rhombohedral Pb5 Se1 Te4 [R3m] | r2SCAN+rVV10 | energy of formation -0.29 eV per atom